tetragonal Rh₈Sc (I4/mmm, tetragonal); r2SCAN meta-GGA; plasma frequency 4.25 eV; rms Fermi velocity 2.90 ×10⁵ m/s; resistivity times mean free path 9.03 ×10⁻¹⁶ Ω m²; lowest plasma frequency 3.90 eV; highest plasma frequency 4.88 eV; resistivity times mean free path along best axis 7.05 ×10⁻¹⁶ Ω m²
Y4Pd15Sn (P4/mmm); r2SCAN meta-GGA; plasma frequency 3.42 eV; rms Fermi velocity 5.62 ×10⁵ m/s; resistivity times mean free path 25.1 ×10⁻¹⁶ Ω m²; lowest plasma frequency 2.66 eV; highest plasma frequency 3.74 eV; resistivity times mean free path along best axis 21.2 ×10⁻¹⁶ Ω m²
orthorhombic Au₂PdLa₃ (Cmmm, orthorhombic); r2SCAN meta-GGA; plasma frequency 4.25 eV; rms Fermi velocity 4.71 ×10⁵ m/s; resistivity times mean free path 14.1 ×10⁻¹⁶ Ω m²; lowest plasma frequency 3.93 eV; highest plasma frequency 4.52 eV; resistivity times mean free path along best axis 12.3 ×10⁻¹⁶ Ω m²
tetragonal In₅Zn₃Sr₂ (P4̄m2, tetragonal); r2SCAN meta-GGA; plasma frequency 4.85 eV; rms Fermi velocity 8.33 ×10⁵ m/s; resistivity times mean free path 18.1 ×10⁻¹⁶ Ω m²; lowest plasma frequency 4.00 eV; highest plasma frequency 5.22 eV; resistivity times mean free path along best axis 15.7 ×10⁻¹⁶ Ω m²